compound & symmetry & case & functional & result & measured \\
\hline
tetragonal MgKRbH4 & #107 & under 5 GPa & HSE06+BSE & binding energy E_b of the lowest-energy direct exciton 0.552 eV; index of refraction n at a wavelength of 589 nm accounting for electron-hole attraction 2.033 & - \\
rhombohedral MoLi3O3F3 & #146 & biaxial ε_∥ = -2%, (0001) plane & HSE06+BSE & binding energy E_b of the lowest-energy direct exciton 2.913 eV; lowest bright exciton energy 4.151 eV; index of refraction n at a wavelength of 589 nm accounting for electron-hole attraction 1.813 & - \\
rutile HfO2 & P42/mnm & -2% biaxial strain in the (001) plane & HSE06+BSE & binding energy E_b of the lowest-energy direct exciton 0.403 eV; index of refraction n at a wavelength of 589 nm accounting for electron-hole attraction 2.160 & unstrained HfO2 (phase not stated): refractive index = 2.08 (at 480 nm) \\
tetragonal yttrium niobate & #141 & +4.5% shear deformation between [100] and [001] & HSE06+BSE & binding energy E_b of the lowest-energy direct exciton 0.825 eV; lowest bright exciton energy 5.024 eV; index of refraction n at a wavelength of 589 nm accounting for electron-hole attraction 2.054 & - \\
PNO2F6 & C2/m & at 3 GPa & HSE06+BSE & binding energy E_b of the lowest-energy direct exciton 3.140 eV; lowest bright exciton energy 3.965 eV; index of refraction n at a wavelength of 589 nm accounting for electron-hole attraction 1.508 & - \\
rhombohedral GaAlBaB2O7 & #146 & - & HSE06+BSE & binding energy E_b of the lowest-energy direct exciton 1.355 eV; lowest bright exciton energy 4.803 eV; index of refraction n at a wavelength of 589 nm accounting for electron-hole attraction 1.669 & - \\
monoclinic aluminum vanadate & #13 & - & HSE06+BSE & binding energy E_b of the lowest-energy direct exciton 0.440 eV; lowest bright exciton energy 2.405 eV & - \\
orthorhombic HZO & #65 & biaxial ε_∥ = +1%, (100) plane & HSE06+BSE & binding energy E_b of the lowest-energy direct exciton 0.436 eV; index of refraction n at a wavelength of 589 nm accounting for electron-hole attraction 2.216 & - \\
cubic barium hexafluorotitanate & #225 & - & HSE06+BSE & binding energy E_b of the lowest-energy direct exciton 3.965 eV; lowest bright exciton energy 4.382 eV; index of refraction n at a wavelength of 589 nm accounting for electron-hole attraction 1.516 & - \\
tetragonal SnSiO4 & #82 & -3.6% strain applied along the [100] axis & HSE06+BSE & binding energy E_b of the lowest-energy direct exciton 1.496 eV; lowest bright exciton energy 4.201 eV; index of refraction n at a wavelength of 589 nm accounting for electron-hole attraction 1.711 & - \\
cubic lithium rubidium sulfate & #216 & - & HSE06+BSE & binding energy E_b of the lowest-energy direct exciton 1.388 eV; index of refraction n at a wavelength of 589 nm accounting for electron-hole attraction 1.551 & - \\
YAsO2F2 & P-4m2 & - & HSE06+BSE & binding energy E_b of the lowest-energy direct exciton 0.428 eV; optical reflectivity at a wavelength of 589 nm 20.35 %; 589 nm refractive index 2.644 & - \\
ilmenite magnesium titanate & - & biaxial ε_∥ = +1%, (11-20) plane & HSE06+BSE & binding energy E_b of the lowest-energy direct exciton 0.920 eV; lowest bright exciton energy 4.356 eV; index of refraction n at a wavelength of 589 nm accounting for electron-hole attraction 2.225 & unstrained MgTiO3 (geikielite (hexagonal), R-3): refractive index = 2.19 (mean index) \\
trigonal GaSnAgF6 & #143 & - & HSE06+BSE & binding energy E_b of the lowest-energy direct exciton 2.120 eV; lowest bright exciton energy 4.457 eV; index of refraction n at a wavelength of 589 nm accounting for electron-hole attraction 1.869 & - \\
monoclinic HgCa2O2Cl2 & #12 & - & G0W0+BSE & binding energy E_b of the lowest-energy direct exciton 1.331 eV; lowest bright exciton energy 4.874 eV; index of refraction n at a wavelength of 589 nm accounting for electron-hole attraction 1.941 & - \\
CaV2O6 & C2/m & -4.5% biaxial strain in the (001) plane & HSE06+BSE & binding energy E_b of the lowest-energy direct exciton 1.821 eV; lowest bright exciton energy 2.793 eV; index of refraction n at a wavelength of 589 nm accounting for electron-hole attraction 2.166 & - \\